First-principles data

Ba4Ta2WO12 (R3m), valence-band holes
functional: HSE06 + spin-orbit coupling
maximum power factor divided by relaxation time at 300 K: 18 ×10¹⁰ W/(m K² s)
maximum power factor divided by relaxation time at 600 K: 25 ×10¹⁰ W/(m K² s)
maximum power factor divided by relaxation time at 900 K: 26 ×10¹⁰ W/(m K² s)

B1 cesium bromide, valence-band holes
functional: r²SCAN + spin-orbit coupling
maximum power factor divided by relaxation time at 300 K: 32 ×10¹⁰ W/(m K² s)
maximum power factor divided by relaxation time at 600 K: 46 ×10¹⁰ W/(m K² s)
maximum power factor divided by relaxation time at 900 K: 46 ×10¹⁰ W/(m K² s)

Tl2AlF5 (Cmcm), electrons as charge carriers
functional: HSE06 + spin-orbit coupling
maximum power factor divided by relaxation time at 300 K: 6.8 ×10¹⁰ W/(m K² s)
maximum power factor divided by relaxation time at 600 K: 20 ×10¹⁰ W/(m K² s)
maximum power factor divided by relaxation time at 900 K: 35 ×10¹⁰ W/(m K² s)

MgZnTe2 (I-42d), electrons as charge carriers
functional: r²SCAN + spin-orbit coupling
(S²σ/τ)_max at T = 300 K subject to abs(S) ≥ 100 μV/K: 1.6 ×10¹⁰ W/(m K² s)

alpha-Na2S2 (P-62m), electrons
functional: HSE06 + spin-orbit coupling
(S²σ/τ)_max at T = 300 K subject to abs(S) ≥ 100 μV/K: 15 ×10¹⁰ W/(m K² s)

KTl (P63/mmc), electrons
functional: HSE06 + spin-orbit coupling
(S²σ/τ)_max at T = 300 K subject to abs(S) ≥ 100 μV/K: 5.3 ×10¹⁰ W/(m K² s)

bismuth orthoborate (P21/c), valence-band holes
functional: HSE06 + spin-orbit coupling
maximum power factor divided by relaxation time at 300 K: 4.5 ×10¹⁰ W/(m K² s)
maximum power factor divided by relaxation time at 600 K: 13 ×10¹⁰ W/(m K² s)
maximum power factor divided by relaxation time at 900 K: 22 ×10¹⁰ W/(m K² s)

Ca2V2O7 (P-1), electrons
functional: r²SCAN + spin-orbit coupling
remark: The electrons are so heavy that they may hop rather than move in bands, which the calculation assumes
maximum power factor divided by relaxation time at 300 K: 0.88 ×10¹⁰ W/(m K² s)
maximum power factor divided by relaxation time at 600 K: 1.2 ×10¹⁰ W/(m K² s)
maximum power factor divided by relaxation time at 900 K: 1.3 ×10¹⁰ W/(m K² s)

Sr3GaP3 (Cmce), holes
functional: HSE06 + spin-orbit coupling
maximum power factor divided by relaxation time at 300 K: 7.6 ×10¹⁰ W/(m K² s)
maximum power factor divided by relaxation time at 600 K: 20 ×10¹⁰ W/(m K² s)
maximum power factor divided by relaxation time at 900 K: 29 ×10¹⁰ W/(m K² s)

AgInGeSe4 (I-4), valence-band holes
functional: r²SCAN + spin-orbit coupling
(S²σ/τ)_max at T = 300 K subject to abs(S) ≥ 100 μV/K: 18 ×10¹⁰ W/(m K² s)

Cs2HfI6 (Fm-3m), holes
functional: r²SCAN + spin-orbit coupling
(S²σ/τ)_max at T = 300 K subject to abs(S) ≥ 100 μV/K: 19 ×10¹⁰ W/(m K² s)

Hg3CdSe4 (Pmn21), valence-band holes
functional: r²SCAN + spin-orbit coupling
remark: The undoped crystal's own electrons and holes change the coefficient by 10 μV/K or more up to 10¹⁹ per cm³ at 300 K, up to 10²⁰ at 600 K and up to 10²⁰ at 900 K, and the second set's often at heavier doping and lower temperature too. Those values, of which some even have their sign reversed, hang on the gap, and on giving electrons and holes the same relaxation time. r2SCAN can close a real gap. HSE06 gives these bands a gap of 0.21 eV
maximum power factor divided by relaxation time at 300 K: 5.7 ×10¹⁰ W/(m K² s)
maximum power factor divided by relaxation time at 600 K: 18 ×10¹⁰ W/(m K² s)
maximum power factor divided by relaxation time at 900 K: 32 ×10¹⁰ W/(m K² s)

Mg2Zn3SeS4 (I-4m2), electrons
functional: r²SCAN + spin-orbit coupling
maximum power factor divided by relaxation time at 300 K: 1.9 ×10¹⁰ W/(m K² s)
maximum power factor divided by relaxation time at 600 K: 5.2 ×10¹⁰ W/(m K² s)
maximum power factor divided by relaxation time at 900 K: 9.1 ×10¹⁰ W/(m K² s)

Ba2ZnAs2 (Ibam), electrons as charge carriers
functional: HSE06 + spin-orbit coupling
maximum power factor divided by relaxation time at 300 K: 8.7 ×10¹⁰ W/(m K² s)
maximum power factor divided by relaxation time at 600 K: 30 ×10¹⁰ W/(m K² s)
maximum power factor divided by relaxation time at 900 K: 54 ×10¹⁰ W/(m K² s)

silver(II) oxide (I41/a), valence-band holes
functional: r²SCAN + spin-orbit coupling
remark: The undoped crystal's own electrons and holes change the coefficient by 10 μV/K or more up to 10¹⁹ per cm³ at 300 K, up to 10²⁰ at 600 K and up to 10²¹ at 900 K, and the second set's often at heavier doping and lower temperature too. Those values, of which some even have their sign reversed, hang on the gap, and on giving electrons and holes the same relaxation time. r2SCAN usually makes a gap too narrow. HSE06 gives these bands a gap of 0.89 eV
maximum power factor divided by relaxation time at 300 K: 18 ×10¹⁰ W/(m K² s)
maximum power factor divided by relaxation time at 600 K: 47 ×10¹⁰ W/(m K² s)
maximum power factor divided by relaxation time at 900 K: 60 ×10¹⁰ W/(m K² s)

TmRh3C (Pm-3m), holes
functional: HSE06 hybrid DFT
maximum power factor divided by relaxation time at 300 K: 14 ×10¹⁰ W/(m K² s)
maximum power factor divided by relaxation time at 600 K: 37 ×10¹⁰ W/(m K² s)
maximum power factor divided by relaxation time at 900 K: 61 ×10¹⁰ W/(m K² s)

Na5CuO2S (P4/mmm), electrons as charge carriers
functional: r²SCAN + spin-orbit coupling
maximum power factor divided by relaxation time at 300 K: 6.2 ×10¹⁰ W/(m K² s)
maximum power factor divided by relaxation time at 600 K: 17 ×10¹⁰ W/(m K² s)
maximum power factor divided by relaxation time at 900 K: 26 ×10¹⁰ W/(m K² s)

potassium dimesoperiodate (P63/mmc), electrons as charge carriers
functional: HSE06 + spin-orbit coupling
maximum power factor divided by relaxation time at 300 K: 3.3 ×10¹⁰ W/(m K² s)
maximum power factor divided by relaxation time at 600 K: 7.8 ×10¹⁰ W/(m K² s)
maximum power factor divided by relaxation time at 900 K: 12 ×10¹⁰ W/(m K² s)

Zr2NiRuSb2 (I-42d), electrons
functional: r²SCAN + spin-orbit coupling
remark: The undoped crystal's own electrons and holes change the coefficient by 10 μV/K or more up to 10¹⁸ per cm³ at 600 K and up to 10¹⁹ at 900 K, and the second set's often at heavier doping and lower temperature too. Those values hang on the gap, and on giving electrons and holes the same relaxation time. HSE06 gives these bands a gap of 0.83 eV
maximum power factor divided by relaxation time at 300 K: 7.2 ×10¹⁰ W/(m K² s)
maximum power factor divided by relaxation time at 600 K: 20 ×10¹⁰ W/(m K² s)
maximum power factor divided by relaxation time at 900 K: 33 ×10¹⁰ W/(m K² s)

CaMgGeO4 (Pnma), electrons as charge carriers
functional: HSE06 + spin-orbit coupling
maximum power factor divided by relaxation time at 300 K: 2.7 ×10¹⁰ W/(m K² s)
maximum power factor divided by relaxation time at 600 K: 7.6 ×10¹⁰ W/(m K² s)
maximum power factor divided by relaxation time at 900 K: 14 ×10¹⁰ W/(m K² s)

CdZnSe2 (Pmn21), valence-band holes
functional: r²SCAN + spin-orbit coupling
maximum power factor divided by relaxation time at 300 K: 4.7 ×10¹⁰ W/(m K² s)
maximum power factor divided by relaxation time at 600 K: 16 ×10¹⁰ W/(m K² s)
maximum power factor divided by relaxation time at 900 K: 30 ×10¹⁰ W/(m K² s)

SrCl2·6H2O (P321), electrons as charge carriers
functional: r²SCAN + spin-orbit coupling
maximum power factor divided by relaxation time at 300 K: 2.8 ×10¹⁰ W/(m K² s)
maximum power factor divided by relaxation time at 600 K: 7.9 ×10¹⁰ W/(m K² s)
maximum power factor divided by relaxation time at 900 K: 14 ×10¹⁰ W/(m K² s)

HgZnS2 (P-4m2), electrons
functional: HSE06 + spin-orbit coupling
maximum power factor divided by relaxation time at 300 K: 1.5 ×10¹⁰ W/(m K² s)
maximum power factor divided by relaxation time at 600 K: 4.1 ×10¹⁰ W/(m K² s)
maximum power factor divided by relaxation time at 900 K: 7.4 ×10¹⁰ W/(m K² s)

Ba2SrSc2O6 (I4/mmm), valence-band holes
functional: HSE06 + spin-orbit coupling
maximum power factor divided by relaxation time at 300 K: 5.7 ×10¹⁰ W/(m K² s)
maximum power factor divided by relaxation time at 600 K: 14 ×10¹⁰ W/(m K² s)
maximum power factor divided by relaxation time at 900 K: 28 ×10¹⁰ W/(m K² s)